Formula; Space group; Case; Theory; Remark; Result
TiSnS₂Se₂; P2/m; -; PBE+D3(BJ); -; "theoretical density 4.902 g/cm^3; nearest-neighbor distance averaged over all atoms 2.526 angstrom; cell length a 5.707 angstrom; lattice parameter b 3.573 angstrom; length of lattice vector c 6.460 angstrom; ∠(a, c) of the conventional cell 91.73 degrees"
HfTi₃Si₄; Pm; under biaxial strain of +3% in the (001) plane; r²SCAN; -; "d_max from Ti to its first coordination shell 2.813 angstrom; out-of-plane strain normal to (001) -2.362 %"
PbSb₂Te₄; -; 2D sheet; RPBE; -; calculated lowest direct bandgap 1.052 eV
SrPbTi₂O₆; Pmm2; +3.6% uniaxial deformation along [010], cell otherwise fixed; SevenNet-l3i5 (machine-learned potential); -; "strain energy per atom 8.324 meV per atom; uniaxial normal stress (compression negative) 5.067 GPa"
CdZn₅O₆; P3m1; +1% (0001) biaxial strain, out-of-plane dimension fixed; HSE06@PBE; -; calculated band gap 1.71 eV
cristobalite-type boron phosphate; -; +1% uniaxial deformation along [100], cell otherwise fixed; r2SCAN+D4; -; effective mass of electrons 0.56 m₀
Mn₂MgB₂; Cmmm; -; SevenNet-l3i5 (machine-learned potential); -; heat of formation -0.29 eV atom⁻¹
InAlO₃; R32; -4.5% (0001) biaxial strain, out-of-plane dimension fixed; PET-MAD-S 1.6 (machine-learned potential); -; "strain energy per atom 81.15 meV per atom; mean in-plane stress σ_∥ (positive = tensile) -30.34 GPa"
BiAsSe₂Te; R3m; -; PBE+D3(BJ); -; "theoretical density 7.100 g/cm^3; nearest-neighbor distance averaged over all atoms 2.807 angstrom; cell length a 4.044 angstrom; length of lattice vector c 28.21 angstrom; As-site bond length averaged over the 6 nearest neighbours 2.820 angstrom"
MnCoPtNi₅; Immm; -; GGA-PBEsol; -; heat of formation -0.06 eV atom⁻¹
W₂SSe₃; P3̄m1; -; PBE+D3(BJ); -; calculated band gap 0.64 eV
Fe₂OSe; I4̄m2; -; r²SCAN; not the ground state; net magnetization 1.78 μ_B/atom
InBe₄Au₃; R3; -; MACE-MPA-0 (machine-learned potential); -; "modulus of rigidity (Hill average) 29.38 GPa; Young's modulus (Voigt–Reuss–Hill average) 82.18 GPa; stiffness matrix element C11 170.8 GPa; stiffness matrix element C12 116.3 GPa; stiffness matrix element C13 117.1 GPa; stiffness matrix element C33 172.2 GPa"
Ga₅AlP₃As₃; Cm; -; GFN1-xTB (tight binding); -; volume 22.9 Å³ per atom
GeSn₃S₇Te; R3m; -; SevenNet-0 (machine-learned potential); -; "stiffness matrix element C44 15.78 GPa; Poisson's ratio (Hill) 0.295; longitudinal sound speed in the polycrystalline material 3.573 km/s; shear sound speed (polycrystalline) 1.927 km/s; θ_D from elastic constants 220.4 K"
marcasite-type OsP2; Pnnm; -1% uniaxial strain along [100]; r²SCAN; -; lowest zone-centre optic mode frequency (negative when imaginary) 158.9 cm⁻¹
Co3Ag3Sn2; R3m; -; LDA; doubtful; volume 14.9 Å³ per atom
WRe; Cmmm; under biaxial strain of +2% in the (100) plane; GGA-PBE; -; volume 15.9 Å³ per atom
HfZr₂N₃; I4/mmm; -; SevenNet-0 (machine-learned potential); -; volume 12.1 Å³ per atom
BeHg₃O₄; I4̄2m; -; PET-OMat-S (machine-learned potential); -; "modulus of rigidity (Hill average) 17.80 GPa; Young's modulus (Voigt–Reuss–Hill average) 50.44 GPa; stiffness matrix element C11 122.6 GPa; stiffness matrix element C12 92.80 GPa; stiffness matrix element C13 89.85 GPa; stiffness matrix element C33 119.7 GPa"
tin monoxide; -; 2D sheet, uniaxial strain of +1% parallel to the shortest primitive vector; r²SCAN; -; ionisation energy 5.77 eV
SnSiGe₂; Pm; +1.5% shear, axes [001] and [010]; LDA; -; calculated band gap 0.00 eV
SrPbSn₂O₆; P4/mmm; -; MACE-MPA-0 (machine-learned potential); -; compression modulus 141 GPa
CuSn4; I4/mmm; on the lattice of CuIn4; PW91; -; calculated band gap 0.00 eV